First-principles data

the gas-phase dissociative ionization e⁻ + LaCl2(NEt2) → LaCl2⁺ + NEt2 + 2 e⁻ was studied in r2SCAN-D4//ωB97X-D3(BJ) (remark: not checked against measurements), where its thermochemical threshold energy at 0 K equals 9.42 eV.

Within CCSD(T)//ωB97X-D3(BJ), the Cl⁻ + Mn(CO)₃⁺ ion-pair channel of gas-phase MnCl(CO)₃ under electron impact (remark: not checked against measurements; some of this molecule's thresholds have a large triples correction) is found to have a thermochemical threshold energy at 0 K of 7.59 eV.

the gas-phase ion-pair formation e⁻ + Pt(vtms)(CO)2 → Pt(vtms)(CO)⁻ + CO⁺ + e⁻ (vtms: vinyltrimethylsilane) was studied in r2SCAN-D4//ωB97X-D3(BJ) (remark: not checked against measurements), where its thermochemical threshold energy at 0 K equals 14.33 eV.

Within PBE0-D3(BJ)//ωB97X-D3(BJ), the gas-phase dissociative ionization e⁻ + ZrCl(NMe2) → ZrCl + NMe2⁺ (rearranged) + 2 e⁻ (remark: not checked against measurements; a ground state's spin is unsure) is found to have a thermochemical threshold energy at 0 K of 9.80 eV.